DFT results

With DFT-r2SCAN, we obtain for a Ga atom occupying a Ni lattice site (next to 4 Ni, 4 Pd and 4 Pt) in orthorhombic FePtPd<sub>2</sub>Ni<sub>4</sub> (space group Pmmm, No. 47) (1-in-16 replacement) (remark: doubtful) a net μ<sub>spin</sub> per cell of 28.25 μ_B.

With DFT-PBEsol, we obtain for a Te atom occupying a Br lattice site (next to 2 Bi) in caesium bismuth bromide perovskite (1-in-18 replacement) a net μ<sub>spin</sub> per cell of 1 μ_B and a max. atomic spin moment m<sub>s</sub> of 0.413 μ_B.

With TASK, we obtain for a Ta atom occupying a Ti lattice site in trigonal ZrTiSnS<sub>6</sub> (space group P3m1, No. 156) (1-in-4 replacement) (remark: doubtful) a net μ<sub>spin</sub> per cell of 1 μ_B.

With MS0, we obtain for Se substituting for Li in ilmenite-type LiNbO3 (space group R-3) (1 in 8) a net μ<sub>spin</sub> per cell of 0.999 μ_B and a max. atomic spin moment m<sub>s</sub> of 0.376 μ_B.

With DFT-r2SCAN, we obtain for an Y atom occupying a Hf lattice site in cubic HfMn (space group Fd-3m, No. 227) (1-in-12 replacement) (remark: doubtful: the cells may be in different spin or electronic states, so their differences needn't come from the stated change) a net μ<sub>spin</sub> per cell of 4.913 μ_B.

Calculations on a Ba atom occupying a Na lattice site in cubic NaLaOsH<sub>6</sub> (space group F-43m, No. 216) (1-in-8 replacement) with r2SCAN+D3(BJ) (remark: doubtful) yield a net μ<sub>spin</sub> per cell of 0.001 μ_B and a max. atomic spin moment m<sub>s</sub> of 0.000 μ_B.

With r2SCAN+rVV10, we obtain for a Cd atom occupying an In lattice site in orthorhombic La<sub>3</sub>InO<sub>6</sub> (space group Cmc2<sub>1</sub>, No. 36) (1-in-4 replacement) a net μ<sub>spin</sub> per cell of 1 μ_B and a max. atomic spin moment m<sub>s</sub> of 0.500 μ_B.

Calculations on a Sr atom occupying a La lattice site (site 1 of 2) in cubic lanthanum(III) oxide (1-in-16 replacement) with DFT-PBEsol (remark: doubtful) yield a net μ<sub>spin</sub> per cell of 0.351 μ_B and a max. atomic spin moment m<sub>s</sub> of 0.027 μ_B.

With DFT-r2SCAN, we obtain for a Cr atom occupying a Cu lattice site in stannite-type Cu<sub>2</sub>CdGeTe<sub>4</sub> (1-in-8 replacement) (remark: doubtful: the moment doesn't fit the electron count, so bands are partly filled on this k-mesh) a net μ<sub>spin</sub> per cell of 4.793 μ_B and a max. atomic spin moment m<sub>s</sub> of 3.997 μ_B.

Calculations on a Cu atom occupying a Cd lattice site (site 2 of 3) in rhombohedral cadmium(II) oxide (CdO) (space group R3m, No. 160) (1-in-21 replacement) with DFT (LDA) (remark: doubtful) yield a net μ<sub>spin</sub> per cell of 0.000 μ_B and a max. atomic spin moment m<sub>s</sub> of 0.000 μ_B.

Calculations on a S atom occupying a N lattice site (site 1 of 2) in monoclinic Ba<sub>2</sub>CN<sub>2</sub>BrI (space group Cm, No. 8) (1-in-8 replacement) with PBEsol+D3(BJ) yield a net μ<sub>spin</sub> per cell of 0.999 μ_B and a max. atomic spin moment m<sub>s</sub> of 0.152 μ_B.

With DFT-r2SCAN, we obtain for P substituting for S (site 2 of 2) in a sheet of In4Se3S (1 in 4) a net μ<sub>spin</sub> per cell of 1 μ_B and a max. atomic spin moment m<sub>s</sub> of 0.370 μ_B.

With SOGGA, we obtain for a neutral I vacancy (site 2 of 3) in KNa4I5 (space group Immm) (30-atom cell) a net μ<sub>spin</sub> per cell of 0.998 μ_B and a max. atomic spin moment m<sub>s</sub> of 0.012 μ_B.

Calculations on a Si atom occupying an As lattice site in triclinic H<sub>2</sub>InAsO<sub>5</sub> (space group P-1, No. 2) (1-in-4 replacement) with r2SCAN+D3(BJ) yield a net μ<sub>spin</sub> per cell of 1 μ_B and a max. atomic spin moment m<sub>s</sub> of 0.569 μ_B.

Calculations on a Bi atom occupying a Te lattice site in rhombohedral K<sub>3</sub>TaSeTe<sub>3</sub> (space group R3m, No. 160) (1-in-12 replacement) with rMS-RPBEl yield a net μ<sub>spin</sub> per cell of 0.999 μ_B and a max. atomic spin moment m<sub>s</sub> of 0.291 μ_B.

With DFT (LDA), we obtain for S-site P (P_S) in UPd2S4 (uranium palladium sulfide) (space group #15) (1 in 16) (remark: doubtful: the cells may differ in a second way, such as a distortion that only some of them made, so their differences needn't come from the stated change) a net μ<sub>spin</sub> per cell of 6.998 μ_B.

Calculations on Zn substituting for Si (site 4 of 4) in 8H-SiC (space group P63mc) (3.12% Zn) with PBEsol+D3 (remark: doubtful) yield a net μ<sub>spin</sub> per cell of 0.200 μ_B and a max. atomic spin moment m<sub>s</sub> of 0.044 μ_B.

With DFT (LDA), we obtain for a neutral vacancy on the Ti sublattice in a sheet of ZrTi<sub>2</sub>Sn<sub>2</sub>Se<sub>10</sub> (30 atoms per supercell) (remark: doubtful: the moment doesn't fit the electron count, so bands are partly filled on this k-mesh) a net μ<sub>spin</sub> per cell of 1.645 μ_B and a max. atomic spin moment m<sub>s</sub> of 0.136 μ_B.

Calculations on a neutral vacancy on the S sublattice (next to 6 Sr) in tetragonal ordered Ba<sub>0.25</sub>Sr<sub>0.75</sub>S (space group P4/mmm, No. 123) (32 atoms per supercell) with DFT-PBEsol (remark: doubtful) yield a net μ<sub>spin</sub> per cell of 0.370 μ_B and a max. atomic spin moment m<sub>s</sub> of 0.010 μ_B.

Calculations on a Ga atom occupying a Si lattice site in monoclinic gadolinium orthosilicate (Gd<sub>2</sub>SiO<sub>5</sub>) (space group P2<sub>1</sub>/c, No. 14) (1-in-4 replacement) with DFT-r2SCAN yield a net μ<sub>spin</sub> per cell of 55 μ_B and a max. atomic spin moment m<sub>s</sub> of 6.939 μ_B.

Calculations on a Cl atom occupying an O lattice site (3-fold site) in monoclinic Y<sub>2</sub>ScAlO<sub>6</sub> (space group C2/m, No. 12) (1-in-36 replacement) with DFT-r2SCAN yield a net μ<sub>spin</sub> per cell of 1 μ_B and a max. atomic spin moment m<sub>s</sub> of 0.099 μ_B.

Calculations on a Se atom occupying a N lattice site (next to 3 Be and 1 P) in orthorhombic Be<sub>2</sub>PN<sub>3</sub> (space group Cmc2<sub>1</sub>, No. 36) (1-in-18 replacement) with DFT-r2SCAN (remark: doubtful: two programs disagree under PBEsol) yield a net μ<sub>spin</sub> per cell of 1 μ_B.

With DFT-r2SCAN, we obtain for a Se atom occupying a Br lattice site in hexagonal lanthanum(III) bromide (space group P6<sub>3</sub>/m, No. 176) (1-in-18 replacement) a net μ<sub>spin</sub> per cell of 1 μ_B and a max. atomic spin moment m<sub>s</sub> of 0.487 μ_B.

With DFT-r2SCAN, we obtain for a Te atom occupying a Ga lattice site in tetragonal AGS (1-in-8 replacement) a net μ<sub>spin</sub> per cell of 1 μ_B and a max. atomic spin moment m<sub>s</sub> of 0.252 μ_B.

With TASK, we obtain for a vanadium atom occupying a Ti lattice site in lithium niobate-type magnesium metatitanate (1-in-8 replacement) a net μ<sub>spin</sub> per cell of 1 μ_B and a max. atomic spin moment m<sub>s</sub> of 1.080 μ_B.

Calculations on a Ba-for-Rb substitution (Ba_Rb) (site 3 of 3) in ordered Rb1.5K0.5ZnGe (space group Pm) (1 in 12) with DFT-r2SCAN (remark: doubtful) yield a net μ<sub>spin</sub> per cell of 0.250 μ_B and a max. atomic spin moment m<sub>s</sub> of 0.021 μ_B.

With DFT-PBEsol, we obtain for a P atom occupying an O lattice site (2-fold site) in orthorhombic NaCdVO<sub>4</sub> (space group Cmcm, No. 63) (1-in-16 replacement) a net μ<sub>spin</sub> per cell of 1 μ_B.

Calculations on a S atom occupying a F lattice site in monoclinic strontium monofluorophosphate (SrPO<sub>3</sub>F) (space group P2<sub>1</sub>/c, No. 14) (1-in-4 replacement) with DFT-r2SCAN yield a net μ<sub>spin</sub> per cell of 1 μ_B and a max. atomic spin moment m<sub>s</sub> of 0.475 μ_B.

Calculations on a neutral vacancy on the Mn sublattice (9-fold site) in triclinic Ca<sub>2</sub>Mn<sub>2</sub>O<sub>2</sub>SSe (space group P1, No. 1) (32 atoms per supercell) with DFT-PBEsol (remark: doubtful: it relaxed to a cell whose proportions differ from the given one's by over 8%) yield a net μ<sub>spin</sub> per cell of 3 μ_B and a max. atomic spin moment m<sub>s</sub> of 3.535 μ_B.

Calculations on a Mg atom occupying a Sn lattice site in chalcopyrite zinc tin diphosphide (1-in-10 replacement) with OFR2 (remark: doubtful: the moment doesn't fit the electron count, so bands are partly filled on this k-mesh) yield a net μ<sub>spin</sub> per cell of 0.792 μ_B and a max. atomic spin moment m<sub>s</sub> of 0.036 μ_B.

Calculations on As substituting for Se (site 1 of 3) in PdSe6Cl2 (space group P21/c) (1 in 24) with DFT-r2SCAN yield a net μ<sub>spin</sub> per cell of 1 μ_B and a max. atomic spin moment m<sub>s</sub> of 0.405 μ_B.

With rev-vdW-DF2, we obtain for a Cl atom occupying a Se lattice site (site 1 of 2) in ε-indium(II) selenide (1-in-16 replacement) (remark: doubtful: the moment doesn't fit the electron count, so bands are partly filled on this k-mesh) a net μ<sub>spin</sub> per cell of 0.557 μ_B and a max. atomic spin moment m<sub>s</sub> of 0.050 μ_B.